{"compound": "triclinic Al2SeSCl2", "space_group": "P-1, No. 2", "method": "revTPSS", "remark": "doubtful: it includes the strain energy of another functional's geometry", "formation energy from the elements [eV per atom]": -1.24}